With r²SCAN, we obtain for Al3Au2La (No. 12) a nearest-neighbour bond length d(Au–Al) of 2.53 Å, a nearest-neighbour bond length d(La–Au) of 3.23 Å and a nearest-neighbour bond length d(La–Al) of 3.30 Å.
Calculations on Mg3Na2F8 (No. 12) with r²SCAN yield a nearest-neighbour bond length d(Mg–F) of 1.95 Å and a nearest-neighbour bond length d(Na–F) of 2.24 Å.
Calculations on Y4Fe3Ga16 (P4/mmm) with r²SCAN yield a nearest-neighbour bond length d(Fe–Ga) of 2.42 Å, a shortest Ga–Ga bond length of 2.59 Å and a nearest-neighbour bond length d(Y–Ga) of 3.01 Å.
With r2SCAN+rVV10, we obtain for C16H12CuN8 (No. 15) a nearest-neighbour bond length d(C–H) of 1.08 Å, a nearest-neighbour bond length d(C–N) of 1.17 Å, a shortest C–C bond length of 1.38 Å and a nearest-neighbour bond length d(Cu–N) of 1.98 Å.
Calculations on VTiCu6Se8 (No. 115) with r²SCAN yield a nearest-neighbour bond length d(V–Se) of 2.34 Å, a nearest-neighbour bond length d(Cu–Se) of 2.40 Å and a nearest-neighbour bond length d(Ti–Se) of 2.41 Å.
With r²SCAN, we obtain for ZnSc2 (No. 63) a nearest-neighbour bond length d(Sc–Zn) of 2.83 Å.
Calculations on CuLaSrSe3 (No. 62) with r2SCAN+rVV10 yield a nearest-neighbour bond length d(Cu–Se) of 2.43 Å, a nearest-neighbour bond length d(La–Se) of 3.06 Å and a nearest-neighbour bond length d(Sr–Se) of 3.08 Å.
With r²SCAN, we obtain for Ca2Ir2Zn (Immm) a shortest Ir–Ir bond length of 2.51 Å, a nearest-neighbour bond length d(Ir–Zn) of 2.57 Å and a nearest-neighbour bond length d(Ca–Ir) of 3.04 Å.
Calculations on Zr6CrI12 (No. 148) with r2SCAN+rVV10 yield a nearest-neighbour bond length d(Cr–Zr) of 2.46 Å and a nearest-neighbour bond length d(Zr–I) of 2.91 Å.
Calculations on C16H14O4S2 (No. 2) with r2SCAN+rVV10 yield a nearest-neighbour bond length d(C–H) of 1.08 Å, a nearest-neighbour bond length d(C–O) of 1.22 Å, a shortest C–C bond length of 1.38 Å and a nearest-neighbour bond length d(C–S) of 1.77 Å.
With r²SCAN, we obtain for CuBiCsF6 (No. 1) a nearest-neighbour bond length d(Cu–F) of 1.88 Å, a nearest-neighbour bond length d(Bi–F) of 2.11 Å and a nearest-neighbour bond length d(Cs–F) of 2.92 Å.
Calculations on CdNpMoO6 (P42nm) with r²SCAN yield a nearest-neighbour bond length d(Mo–O) of 1.90 Å, a nearest-neighbour bond length d(Np–O) of 2.18 Å and a nearest-neighbour bond length d(Cd–O) of 2.24 Å.
With r2SCAN+rVV10, we obtain for Bi2Au2Ca3 (No. 65) a shortest Au–Au bond length of 2.76 Å, a nearest-neighbour bond length d(Au–Bi) of 2.96 Å, a nearest-neighbour bond length d(Ca–Au) of 3.05 Å and a nearest-neighbour bond length d(Ca–Bi) of 3.45 Å.
With r²SCAN, we obtain for Au12PtPd3 (No. 123) a nearest-neighbour bond length d(Pd–Au) of 2.87 Å and a nearest-neighbour bond length d(Pt–Au) of 2.87 Å.
Calculations on YDyRb2Se4 (No. 10) with r2SCAN+rVV10 yield a nearest-neighbour bond length d(Dy–Se) of 2.88 Å, a nearest-neighbour bond length d(Y–Se) of 2.88 Å and a nearest-neighbour bond length d(Rb–Se) of 3.40 Å.
With r2SCAN+rVV10, we obtain for NbSrRbSe4 (No. 11) a nearest-neighbour bond length d(Nb–Se) of 2.39 Å, a nearest-neighbour bond length d(Sr–Se) of 3.16 Å and a nearest-neighbour bond length d(Rb–Se) of 3.44 Å.